Relaxed structures from a DFT study of interstitial Cu at the Ga core of the 90° Shockley partial in GaSb (F-43m)

They can include metastable forms and reference structures, such as a clean host or a free molecule. Learned potentials proposed many of the starting structures, and made any amorphous part.

The defect in the dipole's cell (CuGa288Sb288, charge -1), relaxed in r2SCAN:
577
Lattice="21.2393 -21.3152 0.0118 23.7565 21.3152 -0.032 0 0 17.3492" pbc="T T T"
Sb 22.118 -18.203 0.019
Ga 24.589 -17.3 0.021
Sb 16.967 -14.645 0.01
Sb 24.487 -14.644 0.014
Ga 19.474 -13.752 0.015
Ga 26.95 -13.706 0.011
Sb 11.874 -11.12 0.019
Sb 19.439 -11.089 0.01
Sb 26.92 -11.067 0.004
Ga 21.948 -10.205 0.008
Sb 29.429 -7.558 -0.004
Sb 21.98 -7.547 0.008
Ga 9.286 -6.671 0.02
Ga 16.975 -6.652 -0.001
Ga 24.487 -6.653 0.004
Ga 31.918 -6.686 0.013
Sb 9.187 -4.01 0.03
Sb 24.6 -3.998 0.007
Sb 31.948 -4.046 0.005
Ga 4.145 -3.104 0.021
Ga 19.652 -3.109 -0.003
Ga 27.106 -3.093 -0.007
Sb 19.996 -0.461 -0.007
Sb 30.423 3.04 -0.016
Sb 38.341 3.049 -0.003
Sb 8.271 3.147 -0.006
Sb 22.856 3.103 -0.002
Sb 15.56 3.292 -0.001
Ga 33.034 3.853 0.021
Ga 25.386 4.001 -0.002
Ga 40.832 4.01 -0.012
Ga 18.041 4.086 0.006
Sb 33.086 6.563 0.004
Sb 18.085 6.712 0.001
Sb 25.501 6.66 -0.001
Ga 28.024 7.538 0.003
Ga 35.613 7.493 -0.015
Ga 20.569 7.582 -0.004
Sb 20.582 10.226 -0.004
Sb 28.056 10.201 -0.002
Ga 15.616 11.066 0.014
Ga 23.07 11.114 -0.009
Ga 30.575 11.074 0.006
Sb 15.586 13.697 0.039
Sb 30.538 13.742 -0.006
Sb 23.026 13.767 -0.013
Ga 18.057 14.589 -0.02
Ga 25.517 14.656 -0.012
Sb 25.409 17.312 -0.017
Ga 20.406 18.183 -0.016
Ga 34.451 -3.281 0.131
Sb 3.783 -0.446 0.112
Ga 1.249 0.457 0.053
Ga 8.465 0.478 0.095
Ga 14.892 0.75 0.194
Sb 34.921 -0.696 0.57
Ga 12.477 0.653 1.415
Sb 37.562 -0.64 1.896
Sb 13.236 -3.912 2.033
Ga 13.169 -6.598 2.104
Ga 37.996 -3.244 2.146
Ga 15.841 -3.033 2.123
Sb 31.01 -0.473 2.097
Ga 26.215 0.461 2.14
Sb 11.868 3.186 2.066
Ga 7.023 4.072 2.142
Ga 14.3 4.154 2.135
Ga 9.414 7.61 2.115
Sb 21.657 17.288 2.149
Sb 18.383 -18.194 2.179
Ga 20.869 -17.291 2.188
Sb 20.748 -14.638 2.18
Sb 28.188 -14.607 2.164
Ga 15.646 -13.811 2.179
Ga 23.239 -13.75 2.18
Sb 15.646 -11.12 2.172
Sb 23.199 -11.096 2.174
Sb 30.627 -11.083 2.152
Ga 33.128 -10.267 2.161
Ga 10.617 -10.188 2.192
Ga 18.167 -10.214 2.181
Ga 25.688 -10.195 2.177
Sb 33.114 -7.647 2.162
Sb 10.626 -7.49 2.184
Sb 18.206 -7.538 2.184
Sb 25.714 -7.546 2.172
Ga 20.735 -6.66 2.178
Ga 28.209 -6.663 2.162
Sb 5.447 -3.974 2.199
Sb 20.854 -3.997 2.185
Sb 28.299 -4.01 2.161
Ga 23.381 -3.097 2.172
Ga 30.796 -3.133 2.178
Ga 7.953 -3.035 2.239
Sb 16.299 -0.386 2.152
Sb 23.677 -0.444 2.177
Ga 18.831 0.458 2.159
Ga 42.535 0.473 2.154
Sb 34.266 2.98 2.246
Sb 4.593 3.106 2.179
Sb 19.159 3.106 2.173
Sb 26.623 3.103 2.167
Ga 36.917 3.836 2.153
Ga 21.658 4.004 2.173
Ga 29.2 3.963 2.163
Sb 29.287 6.637 2.169
Sb 36.874 6.55 2.151
Sb 21.768 6.661 2.167
Sb 14.352 6.765 2.17
Ga 31.838 7.483 2.185
Ga 16.852 7.568 2.17
Ga 24.268 7.56 2.167
Sb 16.857 10.198 2.176
Sb 24.306 10.22 2.165
Sb 31.863 10.181 2.171
Ga 19.334 11.094 2.167
Ga 26.81 11.113 2.165
Sb 19.292 13.738 2.162
Sb 26.784 13.776 2.162
Ga 21.766 14.637 2.158
Ga 29.291 14.674 2.167
Ga 24.123 18.194 2.151
Sb 23.792 20.854 2.17
Ga 35.593 -6.809 2.251
Sb 35.561 -4.186 2.321
Ga 5.065 0.461 2.272
Sb 7.651 -0.367 2.445
Ga 33.489 0.41 2.498
Sb 12.696 -0.404 3.9
Ga 12.062 -3.005 4.231
Sb 41.24 -0.463 4.246
Ga 38.662 0.436 4.179
Sb 16.965 -14.659 4.344
Ga 19.474 -13.764 4.347
Ga 26.953 -13.757 4.349
Sb 19.443 -11.101 4.344
Sb 26.904 -11.114 4.342
Ga 14.39 -10.18 4.334
Ga 21.951 -10.215 4.344
Ga 29.385 -10.242 4.329
Sb 21.985 -7.556 4.341
Sb 29.378 -7.614 4.333
Sb 14.41 -7.485 4.312
Ga 31.877 -6.837 4.33
Ga 24.489 -6.656 4.339
Ga 16.948 -6.602 4.343
Sb 31.867 -4.225 4.321
Sb 39.209 -4.057 4.343
Sb 24.602 -4.001 4.336
Sb 17.032 -3.921 4.35
Ga 19.609 -3.082 4.346
Ga 27.109 -3.109 4.329
Sb 27.369 -0.455 4.326
Ga 29.871 0.425 4.276
Sb 15.443 3.126 4.286
Sb 22.864 3.104 4.341
Sb 38.312 3.082 4.308
Sb 8.201 3.236 4.341
Ga 17.938 3.991 4.334
Ga 25.393 4.008 4.333
Ga 40.832 3.994 4.308
Ga 10.66 4.133 4.268
Sb 18.044 6.64 4.334
Sb 25.514 6.672 4.333
Sb 10.656 6.755 4.268
Ga 20.532 7.539 4.335
Ga 35.623 7.49 4.33
Ga 13.132 7.614 4.339
Ga 28.039 7.561 4.33
Sb 13.121 10.233 4.339
Sb 20.563 10.191 4.331
Sb 28.086 10.234 4.329
Ga 23.05 11.094 4.333
Ga 30.61 11.135 4.329
Sb 23.011 13.749 4.329
Sb 30.616 13.826 4.326
Ga 18.053 14.612 4.335
Ga 25.5 14.641 4.328
Sb 25.384 17.297 4.323
Ga 20.407 18.201 4.308
Sb 22.123 -18.201 4.357
Ga 24.597 -17.299 4.361
Sb 24.477 -14.651 4.351
Sb 11.878 -11.123 4.354
Ga 9.383 -6.515 4.36
Sb 9.402 -3.8 4.366
Ga 4.11 -3.118 4.358
Sb 3.747 -0.459 4.372
Sb 19.919 -0.431 4.396
Ga 1.238 0.46 4.35
Ga 15.171 0.463 4.377
Ga 22.477 0.458 4.362
Sb 30.425 3.051 4.359
Ga 33.051 3.877 4.428
Sb 33.086 6.577 4.386
Ga 15.626 11.036 4.354
Sb 15.608 13.658 4.379
Ga 34.288 -3.299 4.483
Ga 8.784 0.671 4.7
Sb 33.783 -0.704 4.949
Ga 11.066 0.66 5.69
Sb 31.179 -0.665 6.293
Sb 37.686 -0.493 6.419
Ga 42.462 0.448 6.45
Sb 11.826 3.14 6.391
Sb 18.352 -18.208 6.519
Ga 20.849 -17.31 6.525
Sb 20.735 -14.652 6.523
Sb 28.187 -14.607 6.532
Ga 15.698 -13.755 6.513
Ga 23.231 -13.766 6.524
Sb 15.673 -11.082 6.499
Sb 23.187 -11.109 6.518
Sb 30.631 -11.096 6.495
Ga 10.622 -10.181 6.522
Ga 18.189 -10.193 6.507
Ga 25.678 -10.215 6.511
Ga 33.119 -10.241 6.52
Sb 25.696 -7.567 6.511
Sb 33.106 -7.62 6.525
Sb 10.631 -7.481 6.525
Sb 18.223 -7.526 6.497
Ga 35.598 -6.805 6.547
Ga 20.75 -6.653 6.506
Ga 28.193 -6.706 6.51
Ga 13.164 -6.563 6.495
Sb 28.251 -4.062 6.508
Sb 5.428 -4.007 6.513
Sb 20.872 -3.995 6.5
Sb 13.213 -3.867 6.488
Ga 30.743 -3.264 6.478
Ga 37.951 -3.156 6.491
Ga 7.918 -3.052 6.517
Ga 23.401 -3.096 6.507
Sb 23.722 -0.447 6.509
Ga 26.24 0.472 6.508
Sb 4.59 3.117 6.52
Sb 19.128 3.094 6.51
Sb 26.616 3.116 6.508
Ga 14.305 4.026 6.472
Ga 21.641 3.991 6.505
Ga 29.173 3.996 6.5
Ga 37.032 3.971 6.518
Ga 7.032 4.076 6.536
Sb 36.947 6.644 6.497
Sb 14.331 6.671 6.489
Sb 21.76 6.652 6.504
Sb 29.28 6.663 6.505
Ga 16.826 7.522 6.502
Ga 24.265 7.548 6.502
Ga 31.817 7.539 6.522
Ga 9.424 7.587 6.458
Sb 16.852 10.156 6.512
Sb 24.302 10.208 6.5
Sb 31.857 10.221 6.506
Ga 19.327 11.073 6.499
Ga 26.808 11.095 6.499
Sb 19.295 13.72 6.494
Sb 26.775 13.757 6.494
Ga 21.761 14.648 6.493
Ga 29.279 14.648 6.491
Sb 21.653 17.306 6.486
Ga 24.123 18.21 6.49
Sb 23.786 20.87 6.483
Sb 35.562 -4.182 6.59
Ga 15.806 -3.007 6.551
Sb 7.338 -0.434 6.621
Ga 4.86 0.457 6.566
Ga 18.672 0.455 6.584
Sb 34.511 3.05 6.588
Sb 16.069 -0.346 6.723
Ga 35.231 0.466 6.795
Sb 11.07 -0.42 8.194
Sb 14.443 -7.519 8.642
Sb 39.196 -4.073 8.648
Ga 11.704 -3.013 8.557
Sb 27.541 -0.453 8.609
Ga 30.136 0.441 8.599
Ga 38.813 0.383 8.644
Sb 30.474 3.088 8.639
Ga 10.682 4.095 8.573
Sb 10.651 6.719 8.622
Sb 22.119 -18.205 8.697
Ga 24.593 -17.306 8.699
Sb 16.966 -14.65 8.689
Sb 24.488 -14.65 8.693
Ga 19.472 -13.751 8.691
Ga 26.955 -13.718 8.691
Sb 11.881 -11.106 8.694
Sb 19.439 -11.085 8.684
Sb 26.918 -11.078 8.684
Ga 14.402 -10.2 8.67
Ga 21.949 -10.202 8.685
Ga 29.412 -10.217 8.672
Sb 29.423 -7.573 8.68
Sb 21.983 -7.541 8.682
Ga 31.911 -6.705 8.691
Ga 9.3 -6.63 8.694
Ga 16.98 -6.645 8.674
Ga 24.492 -6.648 8.683
Sb 31.949 -4.066 8.683
Sb 9.209 -3.963 8.699
Sb 17.102 -3.982 8.667
Sb 24.612 -3.989 8.681
Ga 4.147 -3.102 8.695
Ga 19.657 -3.105 8.678
Ga 27.129 -3.094 8.682
Sb 20.018 -0.459 8.673
Sb 41.34 -0.467 8.655
Ga 1.24 0.452 8.714
Ga 22.541 0.454 8.678
Sb 38.332 3.039 8.675
Sb 8.269 3.108 8.669
Sb 22.861 3.103 8.676
Sb 15.523 3.241 8.674
Ga 33.075 3.915 8.704
Ga 25.39 4.003 8.68
Ga 40.824 4 8.669
Ga 18.003 4.063 8.676
Sb 33.095 6.606 8.673
Sb 18.07 6.693 8.677
Sb 25.505 6.663 8.676
Ga 28.03 7.54 8.681
Ga 35.63 7.51 8.667
Ga 13.131 7.578 8.653
Ga 20.555 7.574 8.671
Sb 13.12 10.203 8.664
Sb 20.575 10.22 8.672
Sb 28.064 10.206 8.673
Ga 15.62 11.029 8.674
Ga 23.063 11.114 8.666
Ga 30.581 11.09 8.682
Sb 15.599 13.651 8.69
Sb 23.023 13.768 8.662
Sb 30.553 13.761 8.669
Ga 18.049 14.601 8.653
Ga 25.514 14.658 8.662
Sb 25.41 17.315 8.656
Ga 20.398 18.191 8.656
Ga 34.449 -3.282 8.794
Sb 3.785 -0.445 8.782
Ga 8.606 0.432 8.759
Ga 14.946 0.682 8.995
Sb 34.897 -0.691 9.143
Ga 12.662 0.656 9.996
Sb 13.224 -3.865 10.68
Sb 37.496 -0.64 10.719
Sb 11.902 3.144 10.695
Sb 28.196 -14.622 10.845
Sb 15.649 -11.115 10.847
Sb 30.631 -11.114 10.84
Ga 33.114 -10.256 10.841
Ga 28.218 -6.653 10.845
Ga 13.169 -6.557 10.772
Ga 37.974 -3.244 10.833
Ga 15.852 -3.043 10.813
Sb 23.763 -0.443 10.843
Ga 26.337 0.448 10.824
Ga 42.526 0.465 10.816
Sb 19.158 3.107 10.843
Sb 26.648 3.101 10.836
Ga 36.922 3.832 10.836
Ga 21.655 4.007 10.844
Ga 7.039 4.055 10.81
Ga 14.302 4.165 10.808
Sb 36.881 6.549 10.83
Sb 29.301 6.63 10.839
Sb 21.769 6.663 10.839
Sb 14.358 6.772 10.842
Ga 9.432 7.568 10.807
Ga 16.855 7.574 10.846
Ga 24.27 7.563 10.841
Sb 24.307 10.223 10.837
Sb 31.867 10.192 10.846
Ga 19.332 11.102 10.839
Ga 26.813 11.115 10.838
Sb 19.287 13.746 10.834
Sb 26.787 13.779 10.834
Ga 21.762 14.642 10.83
Ga 29.295 14.679 10.84
Sb 21.652 17.291 10.821
Ga 24.118 18.195 10.821
Sb 23.785 20.853 10.828
Sb 18.378 -18.199 10.858
Ga 20.863 -17.292 10.862
Sb 20.747 -14.637 10.856
Ga 15.647 -13.807 10.857
Ga 23.239 -13.748 10.854
Sb 23.201 -11.093 10.85
Ga 10.622 -10.176 10.868
Ga 18.171 -10.209 10.857
Ga 25.691 -10.19 10.853
Sb 33.1 -7.635 10.854
Sb 10.633 -7.474 10.856
Sb 18.212 -7.533 10.86
Sb 25.722 -7.54 10.85
Ga 35.601 -6.868 10.884
Ga 20.742 -6.655 10.855
Sb 35.575 -4.27 10.942
Sb 5.455 -3.969 10.872
Sb 20.871 -3.991 10.86
Sb 28.32 -4.001 10.851
Ga 23.405 -3.09 10.854
Ga 30.825 -3.135 10.866
Ga 7.961 -3.026 10.912
Sb 31.081 -0.481 10.871
Sb 16.412 -0.426 10.889
Ga 5.092 0.46 10.937
Ga 18.904 0.453 10.865
Sb 34.27 3.002 10.903
Sb 4.602 3.102 10.859
Ga 29.223 3.949 10.852
Ga 31.845 7.494 10.867
Sb 16.857 10.201 10.854
Sb 7.692 -0.36 11.103
Ga 33.54 0.425 11.076
Sb 12.673 -0.387 12.539
Ga 12.068 -2.984 12.903
Ga 38.743 0.4 12.888
Ga 10.707 4.035 12.907
Sb 22.125 -18.197 13.028
Ga 24.598 -17.292 13.031
Sb 16.965 -14.663 13.019
Sb 24.484 -14.641 13.024
Ga 19.472 -13.762 13.022
Ga 26.96 -13.743 13.017
Sb 11.88 -11.124 13.027
Sb 19.445 -11.099 13.019
Sb 26.921 -11.095 13.016
Ga 14.388 -10.173 13.004
Ga 21.953 -10.209 13.019
Ga 29.404 -10.21 13.002
Sb 21.994 -7.551 13.016
Sb 29.415 -7.572 13.013
Sb 14.408 -7.476 12.977
Ga 31.903 -6.716 13.018
Ga 16.952 -6.611 13.025
Ga 24.498 -6.646 13.018
Ga 9.384 -6.515 13.035
Sb 24.628 -3.992 13.016
Sb 39.209 -4.05 13.022
Sb 17.043 -3.935 13.031
Sb 9.408 -3.8 13.039
Ga 4.11 -3.12 13.027
Ga 19.62 -3.086 13.022
Ga 27.14 -3.092 13.029
Sb 34.92 -0.693 12.985
Sb 3.748 -0.46 13.023
Sb 27.479 -0.45 13.031
Sb 41.312 -0.456 12.956
Ga 15.158 0.447 13.029
Ga 1.241 0.463 13.005
Ga 22.541 0.457 13.027
Sb 30.44 3.043 13.046
Sb 15.449 3.12 12.951
Sb 22.877 3.107 13.006
Sb 38.307 3.051 12.994
Sb 8.218 3.228 13.03
Ga 17.939 3.996 13.003
Ga 25.408 4.003 13.006
Ga 40.813 3.988 12.985
Sb 18.046 6.649 13.01
Sb 10.684 6.688 12.961
Sb 25.52 6.669 13.002
Ga 20.535 7.543 13.005
Ga 35.625 7.487 13.008
Ga 13.134 7.626 13.004
Ga 28.046 7.555 13.001
Sb 13.118 10.244 13.011
Sb 20.563 10.195 13.002
Sb 28.089 10.23 13
Ga 15.625 11.051 13.031
Ga 23.05 11.096 13.005
Ga 30.612 11.133 13.007
Sb 23.01 13.751 13
Sb 30.618 13.824 13.001
Ga 18.051 14.622 13.009
Ga 25.499 14.642 12.999
Sb 25.383 17.297 12.994
Ga 20.412 18.207 12.985
Sb 31.922 -4.087 13.053
Ga 34.391 -3.251 13.076
Sb 19.993 -0.44 13.077
Ga 33.047 3.871 13.099
Sb 33.092 6.574 13.06
Sb 15.602 13.672 13.054
Ga 30.034 0.384 13.156
Ga 8.757 0.668 13.407
Ga 11.06 0.589 14.399
Sb 37.7 -0.479 15.134
Ga 42.535 0.456 15.129
Sb 11.92 3.169 15.134
Ga 14.387 4.107 15.137
Ga 9.433 7.584 15.121
Sb 18.357 -18.207 15.191
Ga 20.849 -17.304 15.196
Sb 20.74 -14.646 15.195
Sb 28.189 -14.593 15.202
Ga 15.683 -13.769 15.183
Ga 23.234 -13.755 15.195
Sb 15.666 -11.092 15.168
Sb 23.197 -11.097 15.19
Sb 30.64 -11.093 15.161
Ga 10.621 -10.189 15.195
Ga 18.185 -10.204 15.183
Ga 25.687 -10.193 15.181
Ga 33.12 -10.217 15.189
Sb 33.112 -7.593 15.194
Sb 10.63 -7.49 15.197
Sb 18.224 -7.538 15.176
Sb 25.721 -7.542 15.186
Ga 35.601 -6.765 15.228
Ga 20.749 -6.659 15.181
Ga 28.217 -6.652 15.182
Ga 13.165 -6.574 15.167
Sb 5.422 -4.012 15.186
Sb 20.875 -4.001 15.174
Sb 28.324 -4.007 15.196
Sb 13.216 -3.877 15.153
Ga 7.92 -3.076 15.19
Ga 23.404 -3.099 15.179
Ga 37.976 -3.13 15.179
Ga 15.808 -3.011 15.225
Ga 30.789 -3.028 15.196
Sb 23.735 -0.451 15.186
Sb 31.478 -0.492 15.19
Ga 4.826 0.46 15.228
Ga 18.705 0.465 15.233
Ga 26.248 0.463 15.173
Sb 4.59 3.123 15.192
Sb 19.137 3.105 15.178
Sb 26.623 3.11 15.182
Ga 36.995 3.929 15.186
Ga 21.651 3.994 15.171
Ga 29.183 3.996 15.185
Ga 7.03 4.09 15.207
Sb 36.933 6.613 15.175
Sb 14.359 6.732 15.157
Sb 21.764 6.655 15.174
Sb 29.279 6.661 15.181
Ga 24.27 7.546 15.171
Ga 31.82 7.523 15.2
Ga 16.852 7.564 15.18
Sb 16.858 10.195 15.197
Sb 24.303 10.207 15.171
Sb 31.858 10.208 15.183
Ga 19.339 11.085 15.171
Ga 26.808 11.092 15.169
Sb 19.3 13.725 15.163
Sb 26.772 13.754 15.165
Ga 29.276 14.642 15.163
Ga 21.767 14.65 15.168
Sb 21.659 17.304 15.159
Ga 24.128 18.209 15.165
Sb 23.834 20.873 15.163
Sb 35.575 -4.143 15.253
Sb 7.297 -0.456 15.293
Sb 34.469 2.988 15.253
Sb 16.098 -0.345 15.352
Ga 35.08 0.357 15.399
Cu 12.754 0.957 16.293
Sb 10.878 -0.608 16.976
Ga 29.988 0.385 17.163
Ga 14.397 -10.215 17.341
Ga 29.413 -10.199 17.331
Sb 14.441 -7.534 17.314
Sb 39.209 -4.092 17.319
Sb 17.099 -3.986 17.34
Ga 11.718 -3.154 17.266
Sb 27.436 -0.451 17.333
Sb 41.409 -0.467 17.325
Ga 38.926 0.427 17.251
Ga 22.515 0.456 17.337
Ga 10.694 4.125 17.275
Sb 10.652 6.745 17.298
Ga 13.139 7.589 17.329
Sb 13.126 10.212 17.329
